Calculated properties

crystal & symmetry & case & theory & remark & result \\
\hline
monoclinic O2Zr & - & C dopant on an O site (C_{O}), charge +3, spin 1/2, on the O site with 3 Zr at a mean 2.09 Å, about C1 symmetry, nucleus: O with 1 C at 1.38 Å and 2 Zr at 2.21 to 2.23 Å, 1.38 Å from the atom with the most spin & r²SCAN on HSE06 geometries & in a test radical the isotropic part was over 25% off the all-electron value & isotropic ¹⁷O hyperfine coupling a -19.9 MHz; axial ¹⁷O hyperfine coupling b (A∥ = a + 2b) -17.7 MHz \\
Al2CaGe2 & P-3m1 & geometry optimized at the r²SCAN level & r²SCAN + spin-orbit coupling + Boltzmann transport with a constant mean free path & not checked against measurements; its Fermi surface is small, so slight doping could change this greatly & transverse orbital magnetoresistance Δρ/ρ (averaged over three axes, with field times mean free path at 100 T nm) 3.9 %; transverse orbital magnetoresistance Δρ/ρ (averaged over three axes, with field times mean free path at 1000 T nm) 180 %; longitudinal orbital magnetoresistance Δρ/ρ (averaged over three axes, with field times mean free path at 100 T nm) 1.0 %; longitudinal orbital magnetoresistance Δρ/ρ (averaged over three axes, with field times mean free path at 1000 T nm) 16 % \\
hydrogen-passivated Ge(100)-2×1 surface with one hydrogen atom on each dimer atom & - & etch step (*Ge)2(*GeH)GeH + HCl(g) → (*Ge)2(*GeH)GeCl + H2(g) (HCl replacing H), A_cell = 1.28 nm² & transition-state theory on HSE06-D3(BJ)//r²SCAN+rVV10 & r2SCAN+rVV10 missed its lab check on barriers & log10 of the rate of crossing the barrier in s⁻¹ (from the gas at 1 Torr, per free site, 25 °C) -12.6; log10 of the rate of crossing the barrier in s⁻¹ (from the gas at 1 Torr, per free site, 250 °C) -5.5; log10 of the rate of crossing the barrier in s⁻¹ (from the gas at 1 Torr, per free site, 600 °C) -1.6; log10 of the rate constant of crossing the barrier in s⁻¹ (from the adsorbed state, 25 °C) -7.4; log10 of the rate constant of crossing the barrier in s⁻¹ (from the adsorbed state, 250 °C) 1.2 \\
a-InGaZnO4 (cooling rate 3 K/ps) & - & H atom (of a hydroxyl; nearest O at 0.990 and 1.76 Å; its O has In at 2.17 Å (which has 6 O), In at 2.18 Å (6 O), In at 2.37 Å (4 O)) at interstitial H (charge -1; as a hydroxyl; nearest metals Zn at 2.2 Å, In at 2.6 Å, Ga at 2.6 Å, In at 2.7 Å and In at 2.8 Å) & DFT-r2SCAN & such values missed their lab check, which had only other elements; a learned potential made the glass; metals trap two of the electrons, and in HSE06 such forms are almost never as stable as charge +1; includes a lasting rearrangement of the glass & quadrupole coupling C_Q of ²H 0.216 MHz; field-gradient asymmetry η 0.10 \\
SiCl4/amorphous Al2O3 adsorption system with a bare substrate & - & coverage 0.90 per nm², reacted: split into SiCl2 (on O) and 2 × Cl (on Al), 2 Si-Cl bonds opened & rev-vdW-DF2//r²SCAN+rVV10 & not checked against measurements; one small patch, and a learned potential made the glass; other products may be lower & reactive adsorption energy from the gas (negative if exothermic) -2.68 eV \\
neutral S atom interacting with a neutral Zr atom in vacuum & - & head-on approach along the lowest potential curve found, at the stated c.m. energy & scalar-relativistic r²SCAN & not checked against measurements; r2SCAN's free Zr atom has a configuration that isn't the lowest in CCSD(T) & distance of closest approach (at 1 eV) 1.668 Å; distance of closest approach (at 3 eV) 1.619 Å; distance of closest approach (at 10 eV) 1.496 Å; distance of closest approach (at 30 eV) 1.301 Å; distance of closest approach (at 100 eV) 1.034 Å \\
pristine Mo(110) compared with an amorphous Si3N4 surface carrying 4.3 NH2 and 4.3 NH groups per nm² & - & initial uptake of bis(ethylbenzene)molybdenum after the inhibitor (dimethylamino)trimethylsilane (100 Pa; a layer with a one-molecule gap in each cell wherever it stays), precursor pressure of 10 Pa & transition-state theory on r²SCAN+rVV10 (no better than guessing on published processes) & this method missed its lab check on sticking probabilities; first steps on ideal surfaces, not a film's selectivity; one patch of a glass that a learned potential made; the slab has a lower form; this approach missed its lab check on selectivity; uptake on Mo(110) may be too high; uptake on Si3N4 is rough & log10 of the uptake rate on Mo(110) over that on Si3N4 (150 °C) 18.2; log10 of the uptake rate on Mo(110) over that on Si3N4 (250 °C) 16.1; log10 of the uptake rate on Mo(110) over that on Si3N4 (350 °C) 14.6 \\
neutral Rb atom interacting with a neutral Rh atom in vacuum & - & lowest-energy state found, classical scattering from the repulsive branch, Rb incident on Rh at rest, as a function of laboratory energy & scalar-relativistic r²SCAN & not checked against measurements & nuclear stopping cross section (at 183 eV) 415 eV Å²; nuclear stopping cross section (at 549 eV) 817 eV Å²; nuclear stopping cross section (at 1831 eV) 1540 eV Å²; nuclear stopping cross section (at 5492 eV) 2410 eV Å² \\
NH2/NH-terminated amorphous Si3N4 (4.3 NH2/nm², 4.3 NH/nm²) & - & reaction Hacac → acac* + H* (by O-H scission, opening one of the surface's Si-N bonds; Hacac = acetylacetone (enol)), in-plane cell area 1.16 nm² & optB88-vdW//r²SCAN+rVV10 & not checked against measurements; its edge-sharing tetrahedra may be unusually reactive; one patch of a glass that a learned potential made; the slab has a lower form & reaction energy (from the separated reactants to the adsorbed products) -0.83 eV \\
amorphous InZnO_x (In/Zn = 5/1) & - & In atom (with a share of the trapped electrons; neighbours O at 2.19, 2.20, 2.27, 2.40 and 2.57 Å; nearest metal In at 2.99 Å; 1.76 Å from the defect) at an O vacancy (charge 0; the missing O was bonded to 4 In; nearest metals In at 1.8 Å, In at 2.0 Å, In at 2.8 Å, In at 2.8 Å and In at 3.7 Å) & r²SCAN ΔSCF & not checked against measurements; a learned potential made the glass; the structure isn't a minimum in HSE06; it may ionize in a larger cell; includes a lasting rearrangement of the glass & core-level In 3d binding-energy shift (relative to its element's mean in the defect-free film) -0.28 eV \\
aqueous cleavage of the Si-O bond of Si(C2H5)(OH)2-OSiH3 (a cluster model of a low-k film or a silane's monolayer) by OH⁻ & - & explicit solvation by 3 further H2O, 1 mol dm⁻³ etchant, by an associative mechanism & r²SCAN-D4/SMD//B3LYP-D4 & this method missed its lab check & Gibbs energy barrier at 25 °C (largest rise from the reactants or any minimum reached first) 67.6 kJ/mol; log10 of the Eyring rate per bond in s⁻¹ (25 °C, 1 mol/L of etchant) 1.0 \\
amorphous SiO2 with 4.1 OH per nm² & - & reaction O-H* + HfCp(NMe2)3 → O-Hf(C5H5)(NMe2)2* + HNMe2 (HfCp(NMe2)3 = (cyclopentadienyl)tris(dimethylamido)hafnium) at a full inhibitor layer of 1,2,4-triazole (bound by triazole + OH* → C2H2N3* + H2O; 3.4 per nm²), less one molecule per cell,, 1.45 nm² cell, gas at 10 Pa & transition-state theory on r²SCAN+rVV10 & not checked against measurements; from a constrained structure, not a true saddle; one patch of a glass that a learned potential made; the slab has a lower form; with estimated vibrations & Arrhenius activation energy of the reaction from the adsorbed state (250 °C) 0.46 eV; log10 of the prefactor of the reaction from the adsorbed state in s⁻¹ (250 °C) 10.2; log10 of the rate constant of the reaction from the adsorbed state in s⁻¹ (250 °C) 5.8; log10 of the reverse rate constant in s⁻¹ (250 °C) 1.6; log10 of the reaction probability per collision (250 °C) -5.5 \\
amorphous In-Ga-Zn-O (In:Ga:Zn = 4:1:1) & - & In atom (bonded to 6 O at 2.06 to 2.39 Å), sample 2, generated by quenching, no defect introduced & DFT-r2SCAN & such values missed their lab check, which had only other elements; a learned potential made the glass & quadrupole coupling C_Q of ¹¹⁵In -170 MHz; field-gradient asymmetry η 0.26 \\
N2OSi2 & Cmc21 & Al dopant on a Si site (Al_{Si}), charge-state-specific ground-state geometry & DD-r²SCAN & the supercell may bias an open shell's anisotropy; not checked against measurements & slope of the formation energy with tensile biaxial strain in the (001) plane (charge +1, Fermi level at the valence band top) -57 meV/%; slope of the formation energy with tensile strain under uniaxial stress along [100] (charge +1, Fermi level at the valence band top) -24 meV/% \\
gaseous Rh(chd)⁻ & - & triplet, anion of: (1,3-cyclohexadiene)rhodium & PBE0-D3(BJ)//ωB97X-D3(BJ) & the singlet is spin-contaminated, so the true gap is probably about twice this & electronic energy of the singlet relative to the triplet 0.19 eV \\
OZn & - & N–F defect pair (N_{O}–F_{O}), charge-state-specific ground-state geometry & DFT-r2SCAN & not checked against measurements & lowest principal value of the elastic dipole (positive if it expands the crystal) (charge +1, Fermi level at the valence band top) 3.7 eV; middle principal value of the elastic dipole (positive if it expands the crystal) (charge +1, Fermi level at the valence band top) 5.9 eV; highest principal value of the elastic dipole (positive if it expands the crystal) (charge +1, Fermi level at the valence band top) 7.4 eV \\
adsorbate-free W(110) & - & N atom (bonded to 2 H and C, and to W of the surface) of intact adsorbed aniline, surface concentration Γ = 0.88 nm⁻² & r²SCAN+rVV10 & - & shortest bond length N-H 1.01 Å; longest bond length N-H 1.02 Å; bond length N-C 1.45 Å; bond length N-W (to the surface) 2.28 Å; height above the adsorbate-free surface's top heavy atom 2.3 Å \\
chlorinated monoclinic HfO2(-111), with 9.2 Cl per nm² & - & reaction Hf(SCH3)2* + 2 Cl* → Hf vacancy + HfCl2(SCH3)2(g) at a top Hf atom (originally bonded to 4 O and 3 Cl), 1.31 nm² cell & r²SCAN+rVV10 & not checked against measurements; includes the strain of a crowded layer; may include a rearrangement of the surface & desorption energy of the etch product 2.46 eV \\
Si–O bond scission by aqueous HF in the presence of H3O⁺ for the SiH(OSiH3)2–OSiH3 cluster model of hydrogen silsesquioxane (HSQ) & - & with 3 extra water molecules treated explicitly, 1 mol L⁻¹ preassembled etchant, via an associative pathway & ωB97M-V/SMD//B3LYP-D4 & this method missed its lab check; the change with temperature is unreliable & Gibbs energy barrier at 80 °C (largest rise from the reactants or any minimum reached first) 86.1 kJ/mol; log10 of the Eyring rate per bond in s⁻¹ (80 °C, 1 mol/L of preassociated etchant) 0.1 \\
hydroxylated MgO(111) substrate with 13.1 × 10¹⁴ bridging OH groups/cm² & - & surface O atom (bonded to H and 3 Mg, and to Al of the adsorbate; donating an H bond to O; 0.3 Å above the adsorbate-free surface's top heavy atom) beside intact adsorbed AlMe3, surface concentration Γ = 1.09 nm⁻² & r²SCAN on r²SCAN+rVV10 geometries & - & Bader charge of O (ground state) -1.54 e; Bader charge of O (with the core hole, counting its charge) -0.96 e \\
the reaction SiH2F* → SiH2* + F* on Ni/Si-terminated NiSi(111) & - & - & optB88-vdW//rev-vdW-DF2 & the same calculation in rev-vdW-DF2 missed its lab check & activation barrier from the adsorbed reactant 0.63 eV \\
cleavage of hydrogen from surface-bound CHNH, with CNH and H both staying adsorbed, on C54-TiSi2(111) terminated by silicon & - & - & harmonic transition-state theory on RPBE//rev-vdW-DF2 & the surface itself rearranges & log10 of the backward rate constant in s⁻¹ (300 °C, per site at unit coverages) 8.6 \\
AlN & - & vacancy–Y defect pair (V_{Al}–Y_{Al}), total magnetic moment 1 μB for q = -2 and 0 μB for q = -3, metastable configuration at q = -2 & DFT-HSE06 & - & mass-weighted displacement ΔQ between the charge states (-2/-3) 2.17 amu^½ Å; largest displacement of an atom between the charge states (-2/-3) 0.31 Å \\
Si & - & Zn–B defect pair (Zn_{Si}–B_{Si}), total magnetic moment 1 μB for q = 0 and 0 μB for q = -1 & HISS & the spin is unsure; from an extrapolated curve; such barriers missed their lab check, and real ones can be far lower & classical capture barrier from the configuration-coordinate curves (electron capture at charge 0) 0.87 eV; classical capture barrier from the configuration-coordinate curves (hole capture at charge -1) 0.09 eV \\
bulk AlF3 & R-3c & etch reaction AlF3(s) + 2 Hacac(g) → AlF(acac)2(g) + 2 HF(g) & HSE06-D3(BJ)//r²SCAN+rVV10 & only r2SCAN+rVV10 has a lab check's verdict & overall reaction energy per atom removed 2.04 eV \\
GaN & - & Co dopant on a Ga site (Co_{Ga}), total magnetic moment 4 μB for q = 0 and 3 μB for q = -1 & DFT-HSE06 & - & transition level above valence band (0/-1) 1.47 eV; transition level below conduction band (0/-1) 1.74 eV \\
CH2CCHC(ads) on Ir(111) & - & - & rev-vdW-DF2 & this method missed its lab check & formation energy (against CH4(g) and H2(g)) 3.56 eV \\
single N-for-O substitution in an amorphous oxide with cation composition In:Ga:Zn = 2:2:1 & - & fourfold O site in the pristine host, with Ga at 1.93 Å, In at 2.09 and 2.15 Å, and Zn at 2.15 Å & HISS & a learned potential made the glass; not checked against measurements, and a related check on crystals missed; one site in one model & transition level below conduction band (+1/-1) 1.15 eV; transition level above valence band (+1/-1) 2.27 eV \\
breaking of the Ge-O bond in a cluster model of GeO2, Ge(OH)3-OGe(OH)3, on reaction with OH⁻ in the aqueous phase & - & explicit solvation by 3 further H2O, 1 mol dm⁻³ etchant, by an associative mechanism & r²SCAN-D4/SMD//B3LYP-D4 & this method missed its lab check & Gibbs energy of the reactant complex relative to the separated reactants (25 °C) -36.7 kJ/mol; Gibbs energy of the first transition state relative to the separated reactants (Ge-O forms and H transfer, 25 °C) -22.2 kJ/mol; Gibbs energy of the intermediate relative to the separated reactants (adduct, 25 °C) -43.0 kJ/mol; Gibbs energy of the second transition state relative to the separated reactants (Ge-O breaks, 25 °C) -7.5 kJ/mol; Gibbs energy of the product complex relative to the separated reactants (25 °C) -31.6 kJ/mol \\
HCN(ads) on Rh(111) & - & - & detailed balance with unit sticking on RPBE//rev-vdW-DF2 & the same calculation in rev-vdW-DF2 missed its lab check on binding energies & log10 of the desorption rate constant in s⁻¹ (200 °C) 8.8; log10 of the desorption rate constant in s⁻¹ (300 °C) 10.2; log10 of the desorption rate constant in s⁻¹ (400 °C) 11.1 \\
clean copper (111) surface & - & reaction [C4H9S]* + Ru(dmbd)(CO)3 → [C4H9S]Ru(dmbd)(CO)2* + CO (Ru(dmbd)(CO)3 = tricarbonyl(2,3-dimethylbutadiene)ruthenium) at a full inhibitor layer of butanethiol (bound by BuSH → C4H9S* + ½ H2; 6.1 per nm²), 10 Pa gas pressure, 1.48 nm² cell & transition-state theory on rev-vdW-DF2//r²SCAN+rVV10 & not checked against measurements; from a constrained structure, not a true saddle; the final products' energy is unknown; with estimated vibrations & log10 of the net rate per site in s⁻¹, ignoring competing reactions (150 °C) -92.5; log10 of the net rate per site in s⁻¹, ignoring competing reactions (250 °C) -75.5; log10 of the net rate per site in s⁻¹, ignoring competing reactions (350 °C) -63.9 \\
loss of AsH3 from LaCl3(AsH3) to give LaCl3 in the gas phase & - & - & ωB97M-V//ωB97X-D3(BJ) & not checked against measurements & bond dissociation energy at 0 K 0.55 eV \\